First-principles data

Crystal	Symmetry	Case	Theory	Result
W2S3Te	P3m1, #156	[11-20] axis strained uniaxially by +1%	r2SCAN+D3(BJ)	unit-cell edge length a 3.254 Å; c-axis length 12.82 Å; density 8.308 g cm⁻³; average distance from each atom to its closest neighbor 2.461 Å; d_min(S–first shell) 2.404 Å; d_max from S to its first coordination shell 2.431 Å
InGa4As2Sb3	R3m, #160	-	PET-OMat-S (machine-learned potential)	lowest Γ-point phonon frequency excluding acoustic modes (imaginary reported as negative) 31.68 cm-1